Calculations on a Be dopant on an As site in GeAs2Se4 (R-3m, #166) with a hydrogen-like model (on r²SCAN+rVV10's band mass) (remark: a hydrogen-like estimate) yield an acceptor level position above E_v of 0.00 eV and a depth of the defect's deepest level from the nearer band edge of 0.00 eV.